Calculated properties

formula & case & theory & remark & Bader atomic charge Q(Ne) [e] & max. glass-atom displacement [Å] & host strain energy [eV] \\
\hline
amorphous-phase HfAl$_2$O$_5$ & one Ne atom, at one cell's bottleneck, in a ring of 3 Al, 1 Hf and 4 O atoms, centred 2.01 Å from the nearest atom of the undisturbed glass, closest contact Ne to O 2.18 Å, at the transition state & r2SCAN+rVV10 & a learned potential made the glass; bonds of the glass change & -0.06 & 0.62 & 0.72 \\